HfTa5N6 (space group P-31m, trigonal), lattice parameters set to Ta5MoN6 values | DFT-LDA | density of states within about 0.4 eV of the Fermi level 0.283 states/eV per atom
TaWMo2Se8 (space group Pmm2, orthorhombic), (010) in-plane biaxial strain of +0.75% | PBE+D3(BJ) | density of states within about 0.4 eV of the Fermi level 0.252 states/eV per atom | energy relative to the unstrained cell 1.423 meV/atom | mean in-plane stress, positive in tension 1.602 GPa
NbAsP (space group Cm, monoclinic), at 4 gigapascals | DFT (PBEsol) (remark: doubtful: the average over energy may be far from the value at the Fermi level itself, and can even change the other way) | density of states within about 0.4 eV of the Fermi level 0.150 states/eV per atom
Ti3C2Ge (space group P63/mmc) | WC | density of states within about 0.4 eV of the Fermi level 0.308 states/eV per atom
ScHfCo2 (space group Pm-3m, cubic) | LDA (VWN) | density of states within about 0.4 eV of the Fermi level 0.839 states/eV per atom | largest spin moment on one atom 0.000 μB
Sr4RuIrO8 (space group C2/m), -1% biaxial strain in the (010) plane | DFT (PBEsol) | density of states within about 0.4 eV of the Fermi level 0.440 states/eV per atom | spin polarisation near the Fermi level -2.19 % | energy relative to the unstrained cell 2.111 meV/atom | mean in-plane stress, positive in tension -2.386 GPa
TiCoPd3Si10 (space group R3m) | vdW-DF | density of states within about 0.4 eV of the Fermi level 0.414 states/eV per atom
TaWO4 (space group I4_1md, tetragonal) | RPBE | density of states within about 0.4 eV of the Fermi level 0.315 states/eV per atom